Computed values

We ran r2SCAN on Ga8Si3GeO4 (C2) and found that its shortest Ga nearest-neighbour distance is 2.070 angstrom and its distance from gallium to the furthest atom in its first coordination sphere is 2.084 angstrom.